Computed values

crystal & symmetry & theory & remark & energy above the convex hull of competing phases [meV atom⁻¹] \\
\hline
Hf$_5$Os$_8$Ga$_5$ & Cmmm, orthorhombic & DFT-r2SCAN & with spin-orbit coupling & 37 \\